DFT results

HSE06 predicts that CoFe2Se4 [C2/m, monoclinic] has a magnetic moment per atom of 1.00 μB per atom.

PBEsol predicts that the (11-20) surface of LaRuCo2 [R3m] (4.1 Å film) has a magnetic moment per atom of 0.84 μB per atom.

HSE06 predicts that the Na3CrO4 (100) surface [I-42m, tetragonal] (12.5 Å thick) has a magnetic moment per atom of 0.12 μB per atom.

LDA gives Rh3Ni2Pt2 [Cmcm, orthorhombic] a magnetic moment per atom of 0.00 μB per atom.

PBEsol gives the V2RhPd2 (101) surface [I4/mmm, tetragonal] (8.0 Å thick) a magnetic moment per atom of 0.10 μB per atom.

HSEsol gives the Pt2Ni8Ga (100) surface [C2/m, monoclinic] (12.3 Å thick) a magnetic moment per atom of 0.68 μB per atom.

r²SCAN predicts that YMn6Ge6 [P6/mmm, hexagonal] has a magnetic moment per atom of 1.00 μB per atom.

rev-vdW-DF2 gives ordered Zr0.5Ti0.5NbI6 [C2/m, monoclinic] a magnetic moment per atom of 0.01 μB per atom.